Computed values

TaAgS₃ (Pnma, no. 62) was studied in r2SCAN meta-GGA, where its m*_DOS (electrons) equals 5.4 m0, its conduction band effective density of states Nc at 300 K equals 3.1e+20 cm^-3, its energy separation between the two lowest conduction bands equals 0.00 eV, its effective hole mass equals 1.3 m0, its valence band DOS mass equals 3.3 m0 and its effective valence band density of states (300 K) equals 1.5e+20 cm^-3. Nb₂CuLaO₇Br (P4/mmm, no. 123) was studied in r²SCAN+U, where its Nb 4d electron count per atom (filled states) equals 2.5, its mean energy of the filled niobium 4d states measured from the valence band edge equals -4.84 eV, its O 2p electron count per atom (filled states) equals 4.8, its mean energy of the filled oxygen 2p states measured from the valence band edge equals -3.40 eV, its Br 4p electron count per atom (filled states) equals 5.5 and its mean energy of the filled bromine 4p states measured from the valence band edge equals -1.47 eV. GaTiFe₂ (Fm3̄m, no. 225) was studied in r²SCAN + SOC, where its spin contribution to the magnetization equals 0.80 T. Within r²SCAN+rVV10, C₈H₉NOS (P1̄, no. 2) is found to have a C 2p electron count per atom (filled states) of 2.7, a mean energy of the filled carbon 2p states measured from the valence band edge of -4.91 eV, a H 1s electron count per atom (filled states) of 0.7, a mean energy of the filled hydrogen 1s states measured from the valence band edge of -5.82 eV, an O 2p electron count per atom (filled states) of 4.0 and a mean energy of the filled oxygen 2p states measured from the valence band edge of -5.04 eV. ZnNi₂Sr (R3̄m, no. 166) was studied in r2SCAN meta-GGA, where its strontium 4d density of states at the Fermi energy per eV per strontium atom equals 0.28, its nickel 3d density of states at the Fermi energy per eV per nickel atom equals 0.60 and its zinc 3d density of states at the Fermi energy per eV per zinc atom equals 0.015. Y4Mg3Pt2 (P2/m) was studied in r2SCAN meta-GGA, where its bare Drude plasma energy equals 3.00 eV, its lowest bare plasma energy over all polarisations equals 2.46 eV, its lowest plasmon excitation energy equals 12.47 eV, its quasi-static Q_LSPR (−ε1/ε2) at 633 nm equals 0.25, its solar absorptance of an opaque sample equals 40 % and its VLT (10 nm film) equals 33 %. Within r2SCAN meta-GGA, Fe₄Hf₃Sc (R3̄m, no. 166) (remark: metallic, and in good metals electrons carry most of the heat) is found to have a Pugh's ratio B/G of 1.75, a longitudinal sound velocity vL of 5.22 km/s, a shear wave velocity of 2.98 km/s, a Debye sound velocity vD of 3.31 km/s, a Debye temperature θD of 399 K and a κph,min of 1.0 W/m·K. Within r2SCAN meta-GGA, Y₄PNS₂ (P2/m, no. 10) is found to have an interband imaginary permittivity ε″ at 0.5 eV of 33, an interband imaginary permittivity ε″ at 0.75 eV of 18, an interband imaginary permittivity ε″ at 1 eV of 8.7, an interband imaginary permittivity ε″ at 1.25 eV of 6.2, an interband imaginary permittivity ε″ at 1.5 eV of 4.2 and an interband imaginary permittivity ε″ at 2 eV of 2.7. Sm₂ZnS₂O₁₄Te₂ (P1̄, no. 2) was studied in HSE06 hybrid DFT (remark: 4f levels left out), where its calculated smallest direct gap equals 5.96 eV, its calculated band gap with SOC equals 5.80 eV and its calculated direct band gap with SOC equals 5.92 eV. Within r2SCAN meta-GGA, Ca2ScSbO6 (C2/m) is found to have an elastic tensor component C46 of -4.7 GPa. Ir₂RhV₃ (P4/mmm, no. 123) was studied in r2SCAN meta-GGA, where its magnetization equals 0.26 T and its spin polarization at EF equals -1 %. Within r2SCAN meta-GGA, AgTe2O6 (P-31m) is found to have an Ag 4d electron count per atom (filled states) of 9.9, an occupied Ag 4d band center relative to the Fermi level of -2.67 eV, a Te 5s electron count per atom (filled states) of 1.1, an occupied Te 5s band center relative to the Fermi level of -11.56 eV, a Te 5p electron count per atom (filled states) of 1.4 and an occupied Te 5p band center relative to the Fermi level of -8.08 eV.